Calculated properties

formula & space group & system & method & remark & result \\
\hline
hexagonal TaCu & P$\bar{6}$m2, no. 187 & - & DFT-PBE & - & DOS near E$_F$ (about ±0.2 eV) 0.601 states/eV per atom; mean Fermi speed 4.910 10⁵ m/s \\
TiS$_2$ & - & atomically thin sheet & DFT-PBEsol & - & DOS near E$_F$ (about ±0.2 eV) 0.124 states/eV per atom \\
rhombohedral In$_4$PAsSb$_2$ & R3m, no. 160 & -1.5% (0001) biaxial strain, out-of-plane dimension fixed & PBE+D3(BJ) & doubtful & DOS near E$_F$ (about ±0.2 eV) 0.048 states/eV per atom \\
hexagonal Hf$_3$Cu$_4$Ge$_2$ & P$\bar{6}$2m, no. 189 & - & WC & - & DOS near E$_F$ (about ±0.2 eV) 0.324 states/eV per atom \\
PdTa$_2$S$_3$Se$_3$ & - & atomically thin sheet & DFT-PBEsol & - & DOS near E$_F$ (about ±0.2 eV) 0.143 states/eV per atom \\
orthorhombic Ti$_2$TaMoSi$_4$ & Pmm2, no. 25 & +1.5% (001) biaxial strain, out-of-plane dimension fixed & DFT-PBEsol & - & DOS near E$_F$ (about ±0.2 eV) 0.478 states/eV per atom; energy relative to the unstrained structure 9.218 meV/atom; mean in-plane normal stress in the tension-positive convention 5.994 GPa \\
Zr2AgCu3 & P3m1 & on the lattice of Ti2AgCu3 & optB86b-vdW & - & DOS near E$_F$ (about ±0.2 eV) 0.510 states/eV per atom \\
orthorhombic SnBi & Cmce, no. 64 & - & revTPSS & - & DOS near E$_F$ (about ±0.2 eV) 0.551 states/eV per atom \\
tetragonal Mn$_3$Co$_3$Pt$_2$ & P4mm, no. 99 & -2.4% uniaxial strain parallel to [110] & DFT-PBE & not the ground state & DOS near E$_F$ (about ±0.2 eV) 0.963 states/eV per atom; DOS spin polarization near E$_F$ -29.05 %; largest local spin magnetic moment μ$_{spin}$ 3.424 μB; energy relative to the unstrained structure 5.221 meV/atom; uniaxial stress (tension positive) -5.622 GPa \\
tetragonal Mn$_2$SeTe & P4mm, no. 99 & - & rev-vdW-DF2 & - & DOS near E$_F$ (about ±0.2 eV) 0.679 states/eV per atom; mean Fermi speed 2.655 10⁵ m/s; DOS spin polarization near E$_F$ 44.28 %; largest local spin magnetic moment μ$_{spin}$ 1.574 μB \\
orthorhombic HfZr$_3$N$_4$ & Cmmm, no. 65 & - & DFT-PBE & - & DOS near E$_F$ (about ±0.2 eV) 0.342 states/eV per atom \\
Li2VS2 & P-4m2 & - & DFT-PBE & - & DOS near E$_F$ (about ±0.2 eV) 0.400 states/eV per atom; DOS spin polarization near E$_F$ 85.61 %; largest local spin magnetic moment μ$_{spin}$ 2.445 μB \\
cubic Ni$_2$CuAg & F$\bar{4}$3m, no. 216 & at the lattice parameters of Ni$_2$CuSn & DFT (LDA) & - & DOS near E$_F$ (about ±0.2 eV) 1.391 states/eV per atom; mean Fermi speed 1.543 10⁵ m/s; DOS spin polarization near E$_F$ -40.48 %; largest local spin magnetic moment μ$_{spin}$ 0.207 μB \\
TiWRu2 & P4/mmm & - & DFT-PBEsol & - & DOS near E$_F$ (about ±0.2 eV) 0.715 states/eV per atom; mean Fermi speed 4.513 10⁵ m/s; Voigt–Reuss–Hill shear modulus 113.0 GPa; polycrystalline Young's modulus (Hill) 298.7 GPa; stiffness matrix element C11 473.2 GPa; stiffness matrix element C12 143.0 GPa \\
trigonal TiMoN$_2$ & P3m1, no. 156 & -3% (0001) biaxial strain, out-of-plane dimension fixed & DFT-PBE & - & DOS near E$_F$ (about ±0.2 eV) 0.492 states/eV per atom; DOS spin polarization near E$_F$ -6.71 %; largest local spin magnetic moment μ$_{spin}$ 0.127 μB; energy relative to the unstrained structure 42.50 meV/atom; mean in-plane normal stress in the tension-positive convention -24.25 GPa \\
rock-salt NbC & Fm-3m & - & DFT-PBE & - & DOS near E$_F$ (about ±0.2 eV) 0.372 states/eV per atom; mean Fermi speed 8.009 10⁵ m/s \\
trigonal Ti$_2$SSe$_3$ & P3m1, no. 156 & at the lattice parameters of Sn$_2$SSe$_3$ & DFT (LDA) & doubtful & DOS near E$_F$ (about ±0.2 eV) 0.264 states/eV per atom \\
cubic GeNiSi & F$\bar{4}$3m, no. 216 & biaxial ε$_∥$ = -2%, (001) plane & DFT-PBEsol & - & DOS near E$_F$ (about ±0.2 eV) 0.322 states/eV per atom; mean Fermi speed 7.467 10⁵ m/s; energy relative to the unstrained structure 4.833 meV/atom; mean in-plane normal stress in the tension-positive convention -2.934 GPa \\
cubic LiZn$_3$ & Fm$\bar{3}$m, no. 225 & - & AM05 & - & DOS near E$_F$ (about ±0.2 eV) 0.196 states/eV per atom; mean Fermi speed 13.52 10⁵ m/s \\
tetragonal Mg$_2$PbP$_2$ & P$\bar{4}$m2, no. 115 & - & DFT-PBE & - & DOS near E$_F$ (about ±0.2 eV) 0.428 states/eV per atom; stiffness matrix element C11 84.25 GPa; stiffness matrix element C12 41.85 GPa; stiffness matrix element C13 34.08 GPa; stiffness matrix element C33 115.5 GPa; stiffness matrix element C44 -2.10 GPa \\
orthorhombic IrPt$_7$ & Cmmm, no. 65 & biaxial ε$_∥$ = -1%, (001) plane & DFT-PBEsol & - & DOS near E$_F$ (about ±0.2 eV) 1.622 states/eV per atom; energy relative to the unstrained structure 3.055 meV/atom; mean in-plane normal stress in the tension-positive convention -3.408 GPa \\
hexagonal Pt$_2$Ge & P6$_3$/mmc, no. 194 & - & DFT-PBEsol & - & DOS near E$_F$ (about ±0.2 eV) 0.524 states/eV per atom \\
HfTaN2 & P4/mmm & - & DFT-PBE & - & DOS near E$_F$ (about ±0.2 eV) 0.393 states/eV per atom; mean Fermi speed 9.399 10⁵ m/s \\
Sn2CdSeTe2 & P3m1 & on the lattice of Sn2GeSeTe2 & DFT-PBEsol & doubtful & DOS near E$_F$ (about ±0.2 eV) 0.104 states/eV per atom \\
trigonal InTlBi$_2$ & P3m1, no. 156 & - & DFT-PBE & - & DOS near E$_F$ (about ±0.2 eV) 0.107 states/eV per atom \\
cubic Ti$_3$Sn & Pm$\bar{3}$m, no. 221 & +0.75% uniaxial strain parallel to [001] & SCAN & - & DOS near E$_F$ (about ±0.2 eV) 1.204 states/eV per atom; mean Fermi speed 1.932 10⁵ m/s \\
tetragonal Ti$_2$V$_2$CN & I$\bar{4}$m2, no. 119 & - & DFT (LDA) & - & DOS near E$_F$ (about ±0.2 eV) 0.591 states/eV per atom \\
tetragonal BaPbNb$_2$O$_6$ & P4/mmm, no. 123 & at the lattice parameters of BaPbTi$_2$O$_6$ & DFT-PBEsol & doubtful & DOS near E$_F$ (about ±0.2 eV) 0.260 states/eV per atom \\
RhPtAl2 & P4/mmm & -2.25% biaxial strain in the (001) plane & DFT-PBE & - & DOS near E$_F$ (about ±0.2 eV) 0.546 states/eV per atom; mean Fermi speed 4.652 10⁵ m/s; energy relative to the unstrained structure 10.30 meV/atom; mean in-plane normal stress in the tension-positive convention -1.284 GPa \\
Nb3V2N5 & Amm2 & +2% biaxial strain in the (100) plane & LAK & - & DOS near E$_F$ (about ±0.2 eV) 0.103 states/eV per atom \\
SmS & Fm-3m & -2% uniaxial strain along [110] & DFT-PBEsol & - & DOS near E$_F$ (about ±0.2 eV) 4.000 states/eV per atom; mean Fermi speed 0.537 10⁵ m/s; DOS spin polarization near E$_F$ 95.56 %; largest local spin magnetic moment μ$_{spin}$ 5.460 μB; energy relative to the unstrained structure 2.809 meV/atom; uniaxial stress (tension positive) -1.894 GPa \\
orthorhombic HfVSi$_4$ & Amm2, no. 38 & - & DFT-PBEsol & - & DOS near E$_F$ (about ±0.2 eV) 0.587 states/eV per atom \\